Simulation summary

## Rh3Zn [Imm2], +0.75% biaxial strain in the (100) plane
DFT-r2SCAN results
maximum first-shell bond length around zinc: 2.740 Å
strain perpendicular to the (100) plane: -0.548 %

## Cd3Zn2Te4Se [Cm], P = 6 GPa
DFT-HSE06 results
maximum first-shell bond length around zinc: 2.593 Å
(V − V0)/V0: -10.15 %

## Mg2HgZnS4 [Cm], -1.5% biaxial strain in the (010) plane
DFT-HSE06 results
maximum first-shell bond length around zinc: 2.380 Å
strain perpendicular to the (010) plane: 1.397 %

## Eu2MgZnAl6 [C222], +1.5% biaxial strain in the (100) plane
DFT-PBEsol results
maximum first-shell bond length around zinc: 2.606 Å
strain perpendicular to the (100) plane: -0.750 %